Computed values

formula	space group	theory	bulk elastic modulus [GPa]
Y₄RhAl	F-43m	HSE06	66
Zr₂Si₂TeS	P4mm	r2SCAN	73
Pb₄SeTe₃	Cmmm	PBEsol	47
In2Ga2TeSe2S	Pm	rev-vdW-DF2	25